DFT results

According to SevenNet-l3i5 (machine-learned potential), ScAlRh2 intermetallic (space group Immm) has a volume of 15.2 Å³ per atom.
According to optB86b-vdW, KAgAcScSe4 (space group P2/m) (remark: doubtful) has a hole mass (harmonic mean over directions) of 0.408 m_e.
According to HISS+SOC, AgCuGa2 intermetallic (space group I-4m2) has a calculated band gap of 0.00 eV.
At the HSE06 level, MgPdCuGa intermetallic (space group F-43m) (on the lattice of MgPdCuSi) shows a density of states within about 0.2 eV of the Fermi level of 0.236 states/eV per atom and a mean Fermi velocity of 13.57 10⁵ m/s.
Measurements on Mg3N2 (anti-bixbyite, Ia-3) find a band gap of 2.8 eV. At the HSEsol level, anti-B-sesquioxide-type Mg3N2 shows a calculated band gap of 2.77 eV.
According to PBEsol, CoGa2 intermetallic (space group P4/mmm) (+1% biaxial strain in the (110) plane) has a resistivity at 300 K of 9.9 μΩ cm.
At the mBEEF level, TaIr5 intermetallic (space group Cmmm) shows an energy of formation of -0.43 eV per atom.
According to PET-MAD-S 1.6 (machine-learned potential), GaAl2As2Sb (space group P3m1) has a lowest optical phonon at the zone centre (negative if imaginary) of 52.60 cm⁻¹, a mean lattice thermal conductivity at 300 K of 26.40 W/(m K), a lattice thermal conductivity across the c axis at 300 K of 29.19 W/(m K), a lattice thermal conductivity along the c axis at 300 K of 20.82 W/(m K) and a mean lattice thermal conductivity at 300 K with a single isotope of each element of 26.86 W/(m K).
At the r²SCAN level, ScAlO3 (space group P21/m) (-3% biaxial strain in the (100) plane) shows a lowest optical phonon at the zone centre (negative if imaginary) of 118.4 cm⁻¹, a mean electronic relative permittivity of 3.326 and a long-wavelength refractive index (mean over directions) of 1.824.
According to HSE06, Cs2NaFeCl6 double perovskite (space group Fm-3m) (+0.75% shear strain between [001] and [110]) has a mean distance to the nearest neighbour of 2.701 Å, a shortest distance from Cs to its first shell of neighbours of 3.688 Å and a longest distance from Cs to its first shell of neighbours of 3.713 Å.
According to PET-OMat-S (machine-learned potential), YPtGe3 (yttrium platinum germanide) (space group I4mm) has a volume of 19.9 Å³ per atom.
At the MACE-MPA-0 (machine-learned potential) level, CdGeTeO6 (space group P312) shows a shear modulus (Hill average) of 50.80 GPa, a Young's modulus (Hill average) of 133.0 GPa, an elastic constant C11 of 249.9 GPa, an elastic constant C12 of 120.2 GPa, an elastic constant C13 of 59.20 GPa and an elastic constant C33 of 138.1 GPa.
At the PBEsol level, Cd3Zn4S7 (cadmium zinc sulfide) (space group R3m) (remark: without LO-TO splitting) shows a top optical phonon of 339 cm⁻¹.
At the LAK level, Ta3In intermetallic (space group Pm-3n) shows a volume of 19.5 Å³ per atom.
According to MACE-MPA-0 (machine-learned potential), BaMoF6 (barium molybdenum fluoride) (space group R-3m) (remark: doubtful: the cell is unstable against strain in DFT) has a bulk modulus of 42 GPa.
According to HSE06, HfPt2Au intermetallic (space group I4/mmm) (-0.5% biaxial strain in the (001) plane) has a volume of 16.5 Å³ per atom.
Measurements on unstrained AlN (2H, P63mc) find a band gap of 6.2 eV (300 K). According to PBEsol+D3(BJ), wurtzite AlN (-1.2% biaxial strain in the (10-10) plane) has a calculated band gap of 4.27 eV.
According to HSE06, ordered Al0.25Ga0.75As0.25Sb0.75 (space group Pmm2) has a calculated band gap of 0.84 eV.
According to PBEsol, TaVTi4Ga2 intermetallic (space group I4/mmm) (+2% biaxial strain in the (001) plane) has a density of states within about 0.2 eV of the Fermi level of 1.259 states/eV per atom, a spin polarisation near the Fermi level of -15.91 %, a largest spin moment on one atom of 0.939 μB, an energy relative to the unstrained cell of 3.262 meV/atom and a mean in-plane stress, positive in tension of 1.879 GPa.
According to PBEsol, Cu2CdSnS2Se2 (space group C2) (+0.75% biaxial strain in the (001) plane) has a calculated band gap of 0.00 eV.
At the MACE-MPA-0 (machine-learned potential) level, LuAuSi (lutetium gold silicide) (space group P63/mmc) shows an elastic constant C44 of 49.42 GPa, a Poisson's ratio (Hill average) of 0.301, a longitudinal speed of sound in a polycrystal of 3.727 km/s, a transverse speed of sound in a polycrystal of 1.990 km/s and an elastic Debye temperature of 246.4 K.
According to r²SCAN, LaSc2In3Te6 (lanthanum scandium indium telluride) (space group Cm) has a density of 5.513 g/cm³, a mean distance to the nearest neighbour of 3.068 Å, a lattice constant a of 7.553 Å, a lattice constant b of 13.06 Å, a lattice constant c of 8.560 Å and a β of the conventional cell of 107.3 °.
According to PBEsol, MoPt2-type WPt2 (remark: without LO-TO splitting) has a top optical phonon of 190 cm⁻¹.
At the PBEsol level, PdCuIn4 (space group I422) shows a resistivity times mean free path, ρλ (along c) of 9.912 10⁻¹⁶ Ω m², a Poisson's ratio (Hill average) of 0.383, a longitudinal speed of sound in a polycrystal of 3.628 km/s, a transverse speed of sound in a polycrystal of 1.580 km/s and an elastic Debye temperature of 197.5 K.